## MoFeP in P4/nmm
r2SCAN results
formation energy: -0.36 eV/atom

## orthorhombic Bi2Ni9S6Se2 in Pmmm
r2SCAN results
magnetic moment: 0.00 μB/atom

## (131)-oriented orthorhombic B3MoTi surface in Cmcm
r2SCAN results
work function: 4.62 eV

## monoclinic Al3CsCu2O6 in P21/m
r2SCAN results
magnetic moment: 0.00 μB/atom